With transition-state theory on r2SCAN+rVV10 (no better than guessing on published processes), we obtain for the initial uptake of Si(NCO)4 with no inhibitor on clean Cu(111) surface versus an a-SiO₂ surface with 4.1 OH groups per nm² (precursor gas at 10 Pa) (remark: this method missed its lab check on sticking probabilities; first steps on ideal surfaces, not a film's selectivity; one patch of a glass that a learned potential made; the limits are for a further step that takes 1 s or no time; the reference surface relaxed to a lower form; the slab has a lower form; this approach missed its lab check on selectivity; uptake on Cu(111) may be too high) a log10 uptake-rate ratio, Cu(111) over SiO₂, at 350 °C (lower bound) of -1.3 and an upper bound for the uptake rate on Cu(111) relative to that on SiO₂, as log10, at 350 °C of 0.5.